Zr₃Ir₆Fe₂Co (space group #12) was studied in r2SCAN (remark: doubtful: it relaxed to a cell whose proportions differ from the given one's by over 8%), where its energy of formation equals -0.57 eV/atom.
BaSrHf₃Se₈ (space group #8) (lattice fixed to that of BaSrHf₃S₈) was studied in r2SCAN (remark: without LO-TO splitting), where its top optical phonon equals 245 cm-1.
Ta3Mo (space group P4/nmm) was studied in SCAN+rVV10, where its calculated band gap equals 0.00 eV.
WTa2Pt (space group P4/mmm) was studied in PBEsol, where its elastic Debye temperature equals 282.7 K.
Mg₂Sc₃AlO₈ (space group #166) was studied in LDA (remark: doubtful: it includes the strain energy of another functional's geometry), where its energy of mixing from MgAl2O4 and MgSc2O4 in the Fd-3m structure equals 36.12 meV/atom.
Within MACE-MPA-0 (machine-learned potential), PdCu₂Ga (space group #123) is found to have a lowest optical phonon at the zone centre (negative if imaginary) of 113.8 cm⁻¹.
LaTa2Ge2 (space group I4/mmm) was studied in r2SCAN, where its density of states within about 0.2 eV of the Fermi level equals 0.299 states/eV per atom, its Drude plasma energy (mean over directions) equals 3.715 eV, its Drude plasma energy (in the basal plane) equals 4.309 eV, its Drude plasma energy (along c) equals 2.069 eV, its resistivity times mean free path, ρλ (mean over directions) equals 22.17 10⁻¹⁶ Ω m² and its resistivity times mean free path, ρλ (in the basal plane) equals 16.89 10⁻¹⁶ Ω m².
zinc blende germanium carbide (space group #216) was studied in optB86b-vdW, where its volume equals 12.1 Å³/atom.